With the study of adsorption in HSE06 (starting from r²SCAN's structures), we obtain for the SnO2(011) surface (space group P21/c) (slab: large) a HSE06 adsorption energy of OH of 1.46 eV.

With the study of adsorption in HSE06 (starting from r²SCAN's structures), we obtain for the Y2TeO6(120) surface (space group P212121) (slab: large) a HSE06 adsorption energy of OH of 0.52 eV.

With the study of adsorption in HSE06 (starting from r²SCAN's structures), we obtain for the ZrPt2(001) surface (space group Pnma) a HSE06 adsorption energy of OH of -1.82 eV.

With the study of adsorption in HSE06 (starting from r²SCAN's structures), we obtain for the (001) surface of Ca4Hf3O10 (space group Pbca) (slab: large) a HSE06 adsorption energy of OH of 1.42 eV.